Calculated properties

Within HSE06, BeB2O4 in R-3, No. 148 is found to have a computed direct gap Eg^dir of 9.61 eV. NeArAs4O6 in Cm, No. 8 was studied in HSE06, where its computed direct gap Eg^dir equals 5.64 eV. Within HSE06, Al3IrO6 in R3, No. 146 is found to have a computed direct gap Eg^dir of 4.72 eV. Pb(OH)2 in P21/m, No. 11 was studied in r2SCAN+rVV10, where its computed direct gap Eg^dir equals 3.08 eV. Within HSE06, Ag2ZnI4 in Fddd, No. 70 is found to have a computed direct gap Eg^dir of 2.66 eV. Within HSE06, SnBO3 in R-3, No. 148 is found to have a computed direct gap Eg^dir of 4.67 eV. Within HSE06, BaCaSbH in P4/nmm, No. 129 is found to have a computed direct gap Eg^dir of 1.19 eV. Within HSE06, ThNF in R-3m, No. 166 is found to have a computed direct gap Eg^dir of 3.27 eV.